{"formula": "a-SiO2 (4.1 Si-CH3/nm²)", "case": "C atom (in a molecule with no bond to the surface; bonded to H and 2 C; one of 4 alike) of intact adsorbed benzotriazole, 0.69 nm⁻² coverage", "xc": "HSE06 ΔSCF on r2SCAN+rVV10 geometries", "remark": "not checked against measurements; one small patch, and a learned potential made the glass", "core-level C 1s binding-energy shift (relative to C bonded to H and 2 C in gaseous benzotriazole, a mean over 4 such atoms) [eV]": -1.31}
{"formula": "bare NiSi(010), in the setting Pnma, whose b is the shortest axis", "case": "C atom (bonded to 2 H, O and C; one of 4 alike) of intact adsorbed Si(OEt)4, coverage 0.44 per nm²", "xc": "PBEsol ΔSCF on r2SCAN+rVV10 geometries", "remark": "not checked against measurements; the thin slab distorts; the surface is metastable, as it has a lower form", "core-level C 1s binding-energy shift (relative to C bonded to 2 H, O and C in gaseous Si(OEt)4, after adding the adsorbate-free surface's work function) [eV]": -0.04}
{"formula": "Ru(0001) (clean surface)", "case": "C atom (bonded to 3 H and C; one of 8 alike) of intact adsorbed Hf(OiPr)4, 0.63 nm⁻² coverage", "xc": "PBEsol ΔSCF on r2SCAN+rVV10 geometries", "remark": "not checked against measurements", "core-level C 1s binding-energy shift (relative to C bonded to 3 H and C in gaseous Hf(OiPr)4, after adding the adsorbate-free surface's work function) [eV]": -0.63}
{"formula": "clean (-111)-oriented monoclinic ZrO2 surface", "case": "C atom (bonded to 3 H and N; C-N 1.47 Å; one of 9 alike) of intact adsorbed Ta(NMe2)5, 0.75 nm⁻² coverage", "xc": "r2SCAN ΔSCF on r2SCAN+rVV10 geometries", "remark": "not checked against measurements; partly dissociated, with a bond stretched by over 18%", "C 1s XPS binding-energy shift relative to C bonded to 3 H and N in gas-phase pentakis(dimethylamino)tantalum [eV]": -0.36, "initial-state part of the C 1s shift (relative to C bonded to 3 H and N in gaseous Ta(NMe2)5) [eV]": 0.91, "final-state (screening) part of the C 1s shift (relative to C bonded to 3 H and N in gaseous Ta(NMe2)5) [eV]": -1.27}
{"formula": "amorphous HfO2 with a surface fluorine density of 6.7 nm⁻²", "case": "C atom (bonded to H and 2 O) of intact adsorbed HCOOH, 0.84 nm⁻² coverage", "xc": "PBEsol ΔSCF on r2SCAN+rVV10 geometries", "remark": "not checked against measurements; one small patch, and a learned potential made the glass; the surface is metastable, as it has a lower form; at best metastable, as a reacted form is lower; a bond of the surface opens; less sure, as electrons probably drifted into a level that the hole pulls down", "C 1s XPS chemical shift with respect to C bound to H and 2 O in gas-phase HCOOH [eV]": -0.95}
{"formula": "bare β-Si3N4(0001)", "case": "C atom (bonded to 3 H and N; C-N 1.48 Å; one of 4 alike) of intact adsorbed ZrCp(NMe2)3, coverage 0.67 per nm²", "xc": "r2SCAN ΔSCF on r2SCAN+rVV10 geometries", "remark": "not checked against measurements; the surface is metastable, as it has a lower form; partly dissociated, with a bond stretched by over 18%", "ΔE_B(C 1s) vs. gas-phase CpZr[N(CH3)2]3 (C bonded to 3 H and N) [eV]": -0.14, "initial-state part of the C 1s shift (relative to C bonded to 3 H and N in gaseous ZrCp(NMe2)3) [eV]": 0.98, "C 1s CLS, final-state part, vs. C bonded to 3 H and N in ZrCp(NMe2)3(g) [eV]": -1.12}
{"formula": "(111) face of TiN with a full O adlayer, one-third H-capped, occupying the positions of the missing next N layer", "case": "C atom (in C2H5Zn; bonded to 2 H, C and Zn) of the adsorbed product of the step O-H* + ZnEt2 → O-ZnEt* + C2H6, 1.08 nm⁻² coverage", "xc": "r2SCAN ΔSCF on r2SCAN+rVV10 geometries", "remark": "not checked against measurements; an idealized termination; the product may have lower forms; the hole is probably overscreened in this small cell", "core-level C 1s binding-energy shift (relative to C bonded to 2 H, C and Zn in gaseous ZnEt2, after adding the adsorbate-free surface's work function) [eV]": -1.38, "final-state (screening) part of the C 1s shift (relative to C bonded to 2 H, C and Zn in gaseous ZnEt2, after adding the adsorbate-free surface's work function) [eV]": -1.34}
{"formula": "α-Al2O3 (0001) (hydroxylated, bridging OH: 15.3 nm⁻²)", "case": "C atom (in C4H13AlN; bonded to 2 H, N and C) of the adsorbed product of the step O-H* + AlH3(NEtMe2) → O-AlH2(NEtMe2)* + H2, 0.73 nm⁻² coverage", "xc": "HSE06 ΔSCF on r2SCAN+rVV10 geometries", "remark": "not checked against measurements; the product may have lower forms", "core-level C 1s binding-energy shift (relative to C bonded to 2 H, N and C in gaseous AlH3(NEtMe2)) [eV]": -1.84}